Computed values

beta-Si3N4 (P63/m, hexagonal), point defect As_Si, net magnetization 1 μB (q = -2), 0 μB (q = -3) by DFT (r2SCAN) (remark: it has rearranged away from the named sites; one charge is never the lowest (negative U); such barriers missed their lab check, and real ones can be far lower) -> height of the crossing point above the initial-state minimum in the configuration coordinate diagram, electron capture at q = -2 0.02 eV, Marcus-theory energy barrier to electron capture, initial charge -2 0.02 eV, Marcus barrier for hole capture in charge state -3 2.05 eV
monoclinic HfO2, point defect Ir_Hf, net magnetization 1 μB (q = 0), 0 μB (q = -1) by HISS (remark: the host also self-traps holes; from an extrapolated curve; such barriers missed their lab check, and real ones can be far lower) -> height of the crossing point above the initial-state minimum in the configuration coordinate diagram, hole capture at q = -1 1.40 eV